the reaction HCHO* → HCO* + H* on Ir(111) precovered with 1.9 (EtCp) per nm², 1.61 nm² cell by optB88-vdW//rev-vdW-DF2 (remark: the same calculation in rev-vdW-DF2 missed its lab check on clean surfaces' barriers; any barrier to entering the layer is left out; the saddle is mainly another motion than the bond's breaking) -> transition-state level on the energy profile, with the gas-phase reactant as zero -0.83 eV
the reaction SiH3CH3* → CH3* + SiH3* on Si-terminated PtSi(011) (axes b < a < c) precovered with 6.3 Cl per nm², 1.58 nm² cell by rev-vdW-DF2 (remark: this method missed its lab check on clean surfaces' barriers; only an estimate, as no saddle converged) -> transition-state level on the energy profile, with the gas-phase reactant as zero 1.86 eV
reaction Sc(acac)3* → Sc(CH3C(O)CHC(CH2)O)(acac)2* + H* on Al/Sc-terminated Al3Sc(111) precovered with 10.3 Sc per nm², 2.03 nm² cell, acac: acetylacetonate by optB88-vdW//rev-vdW-DF2 (remark: the same calculation in rev-vdW-DF2 missed its lab check on clean surfaces' barriers; the surface itself rearranges) -> transition-state level on the energy profile, with the gas-phase reactant as zero -11.33 eV
bond-breaking step RuOF₄* → RuOF₃* + F* on boron-precovered ruthenium (0001), 23.6 B nm⁻², A = 1.02 nm² by r2SCAN+rVV10//rev-vdW-DF2 (remark: the same calculation in rev-vdW-DF2 missed its lab check on clean surfaces' barriers; the layer has a lower arrangement that the search missed; the search may have missed a lower arrangement of the layer) -> transition-state level on the energy profile, with the gas-phase reactant as zero -5.02 eV
bond cleavage in CH₃CH(CH₃)OH* yielding CH₃C(CH₃)OH* and H* on the (111) facet of Rh after preadsorption of 1.9 C5H4Et per nm², A = 1.57 nm² by r2SCAN+rVV10//rev-vdW-DF2 (remark: the same calculation in rev-vdW-DF2 missed its lab check on clean surfaces' barriers; any barrier to entering the layer is left out; the slab's lower magnetic state isn't used) -> transition-state level on the energy profile, with the gas-phase reactant as zero 0.04 eV
reaction Mo((CH3)3CN)2Cl2* → Mo((CH3)3CN)Cl2* + (CH3)3CN* on Mo(110) precovered with 3.4 C2H5 per nm², A = 1.75 nm² by RPBE//rev-vdW-DF2 -> transition-state level on the energy profile, with the gas-phase reactant as zero 1.23 eV, ΔΔE_TS (covered − clean, each vs. gas phase) 2.79 eV
surface reaction AlI₃(ads) → AlI₂(ads) + I(ads) on Al/Rh-terminated RhAl(110) with 15.8 Rh adatoms per nm², A = 1.01 nm² by rev-vdW-DF2 (remark: this method missed its lab check on clean surfaces' barriers; the surface itself rearranges) -> transition-state level on the energy profile, with the gas-phase reactant as zero -4.74 eV
dissociation of adsorbed Cu(hfac)(cod) into adsorbed Cu(cyclo[CH₂CH₂CHCHCH₂CHCHCH])(hfac) and adsorbed H on Al-terminated θ-CuAl₂(001) carrying 1.6 preadsorbed CH₃CH(CH₂)CH₃ per nm², 1.83 nm² cell, cod: 1,5-cyclooctadiene, hfac: hexafluoroacetylacetonate by RPBE//rev-vdW-DF2 (remark: the layer has a lower arrangement that the search missed) -> transition-state level on the energy profile, with the gas-phase reactant as zero 1.01 eV